## AgEuTeF (P4/nmm)
SevenNet-l3i5 (machine-learned potential) results
lowest optical phonon frequency at Γ (imaginary shown as negative): 43.60 cm-1

## Cs5CoSeO2 (P4/mmm)
MACE-MPA-0 (machine-learned potential) results
lowest optical phonon frequency at Γ (imaginary shown as negative): 14.90 cm-1

## Zn4NbMn (F-43m)
PET-OMat-S (machine-learned potential) results
lowest optical phonon frequency at Γ (imaginary shown as negative): 79.76 cm-1

## FeMoV2 (Fm-3m)
MACE-MPA-0 (machine-learned potential) results
lowest optical phonon frequency at Γ (imaginary shown as negative): 234.0 cm-1

## Zn4ScZr (P6_3mc)
PET-OMAD-S (machine-learned potential) results
lowest optical phonon frequency at Γ (imaginary shown as negative): 88.03 cm-1

## GeCrF6 (R-3)
PBEsol results
lowest optical phonon frequency at Γ (imaginary shown as negative): 67.46 cm-1

## C4H12Br4CuN2 (C2/c)
rVV10 results
lowest optical phonon frequency at Γ (imaginary shown as negative): 28.59 cm-1

## Ta3WC3 (R3m)
MACE-MPA-0 (machine-learned potential) results
lowest optical phonon frequency at Γ (imaginary shown as negative): 53.58 cm-1

## NbZr2Ge2 (P4/mbm)
SevenNet-l3i5 (machine-learned potential) results
lowest optical phonon frequency at Γ (imaginary shown as negative): 88.33 cm-1

## NiRuMoW (Pmm2)
SevenNet-l3i5 (machine-learned potential) results
lowest optical phonon frequency at Γ (imaginary shown as negative): 21.37 cm-1

## Ni4Cu3 (I4/mmm)
EAM (force field) results
lowest optical phonon frequency at Γ (imaginary shown as negative): 83.57 cm-1

## Pb3GaPd2 (Fmm2)
r2SCAN results
lowest optical phonon frequency at Γ (imaginary shown as negative): 33.80 cm-1